Computed values

RPBE ΔSCF on r2SCAN+rVV10 geometries gives a surface Ru atom (bonded to 9 Ru, and to Cl and Si of the adsorbate; level with the adsorbate-free surface's top heavy atom) beside reacted SiCl4 (split into Cl3Si (on Ru) and Cl (on Ru)) on bare Ru(0001) slab (surface coverage 0.99 nm⁻²) (remark: its lab check passed, but had no case like this; other products may be lower) a Ru 3d5/2 BE (vs. E_F, one-point calibration to experiment) of 279.77 eV and a Ru 3d5/2 BE shift from the substrate signal of -0.22 eV. r2SCAN ΔSCF on r2SCAN+rVV10 geometries gives a surface Ru atom (bonded to 6 Al and 4 Ru, and to 2 C of the adsorbate; 0.1 Å above the adsorbate-free surface's top heavy atom) beside intact adsorbed acetylacetone (enol) on RuAl(110) (clean surface) (surface coverage 1.00 nm⁻²) (remark: its lab check passed, but had no case like this; its calibration, in a metal, may not carry over) a Ru 3d5/2 BE (vs. E_F, one-point calibration to experiment) of 278.88 eV.